Calculated properties

HSE06 gives a N–Al defect pair (N(O)–Al(Ge)) in alpha-quartz GeO2 (charge +1, spin 1/2, about C1 symmetry, nucleus: Al with 3 O at 1.68 to 1.89 Å and 1 N at 1.94 Å, part of the defect, 1.94 Å from the atom with the most spin) (remark: the isotropic part lacks core polarization) an isotropic hyperfine parameter a for ²⁷Al of -19.6 MHz and a ²⁷Al anisotropic hyperfine constant b (A∥ = a + 2b) of 1.67 MHz.

PBEsol on HSE06 geometries predicts that Sc on Al's site next to a vacancy of N in wurtzite AlN (P63mc) (charge +2, spin 1/2, about Cs symmetry, nucleus: Al with 4 N at 1.88 to 1.93 Å, 5.36 Å from the atom with the most spin, mean of 2 alike) (remark: rough, as it's sensitive to the k-mesh; the isotropic part lacks core polarization) has an isotropic hyperfine parameter a for ²⁷Al of 13.6 MHz and a ²⁷Al anisotropic hyperfine constant b (A∥ = a + 2b) of 0.72 MHz.

DD-PBE0 on HSE06 geometries gives Al on Hf's site next to Ta on Hf's site in HfZrO4 (Pc) (polar orthorhombic phase, Hf and Zr in alternate (001) planes, charge +1, spin 1/2, about C1 symmetry, nucleus: Al with 6 O at 1.91 to 1.98 Å, part of the defect, 1.95 Å from the atom with the most spin) (remark: the isotropic part lacks core polarization) an isotropic hyperfine parameter a for ²⁷Al of -26.0 MHz and a ²⁷Al anisotropic hyperfine constant b (A∥ = a + 2b) of 0.91 MHz.

DD-PBE0 on HSE06 geometries predicts that a Cu–Ga defect pair (Cu(i)–Ga(Al)) in alpha-Al2O3 (R-3c, No. 167) (charge +3, spin 1, about C1 symmetry, nucleus: Al with 6 O at 1.80 to 1.99 Å and 1 Cu at 2.28 Å, 2.28 Å from the atom with the most spin) (remark: the isotropic part lacks core polarization) has an isotropic hyperfine parameter a for ²⁷Al of -6.27 MHz and a ²⁷Al anisotropic hyperfine constant b (A∥ = a + 2b) of 0.63 MHz.

PBEsol on HSE06 geometries gives Al on Hf's site next to W on Hf's site in monoclinic HfO2 (P21/c) (charge -1, spin 1, about C1 symmetry, nucleus: Al with 6 O at 1.85 to 2.12 Å, part of the defect, 3.35 Å from the atom with the most spin) (remark: the isotropic part lacks core polarization) an isotropic hyperfine parameter a for ²⁷Al of 28.4 MHz and a ²⁷Al anisotropic hyperfine constant b (A∥ = a + 2b) of 0.97 MHz.

HSE06 gives a C–Al defect pair (C(O)–Al(Zr)) in monoclinic ZrO2 (charge +2, spin 1/2, on the O site with 3 Zr at a mean 2.09 Å, about C1 symmetry, nucleus: Al with 4 O at 1.81 to 1.94 Å and 1 C at 1.94 Å, part of the defect, 1.94 Å from the atom with the most spin) (remark: the isotropic part lacks core polarization) an isotropic hyperfine parameter a for ²⁷Al of 101 MHz and a ²⁷Al anisotropic hyperfine constant b (A∥ = a + 2b) of 8.08 MHz.

HSE06 gives an O–Al defect pair (O(C)–Al(C)) in cubic diamond (C) (charge -2, spin 1/2, about C1 symmetry, nucleus: Al with 1 O at 1.64 Å and 4 C at 1.81 to 2.21 Å, part of the defect, 2.5 Å from the atom with the most spin) (remark: the isotropic part lacks core polarization) an isotropic hyperfine parameter a for ²⁷Al of -8.15 MHz and a ²⁷Al anisotropic hyperfine constant b (A∥ = a + 2b) of 1.50 MHz.

HSE06 gives a S–Al defect pair (S(O)–Al(Si)) in quartz (SiO2) (P3_221, No. 154) (charge 0, spin 1/2, about C1 symmetry, nucleus: Al with 3 O at 1.69 to 1.71 Å and 1 S at 2.33 Å, part of the defect, 2.33 Å from the atom with the most spin) (remark: the isotropic part lacks core polarization) an isotropic hyperfine parameter a for ²⁷Al of -13.6 MHz and a ²⁷Al anisotropic hyperfine constant b (A∥ = a + 2b) of -0.16 MHz.

DD-PBE0 on HSE06 geometries predicts that an Al–Al defect pair (Al(Y)–Al(Y)) in C-type Y2O3 (charge +1, spin 1/2, on the Y site with 6 O at a mean 2.28 Å and the Y site with 6 O at a mean 2.28 Å, about C1 symmetry, nucleus: Al with 4 O at 1.82 to 1.88 Å, part of the defect, 3.02 Å from the atom with the most spin) (remark: a lower, rearranged state exists; the isotropic part lacks core polarization) has an isotropic hyperfine parameter a for ²⁷Al of -4.47 MHz and a ²⁷Al anisotropic hyperfine constant b (A∥ = a + 2b) of 0.39 MHz.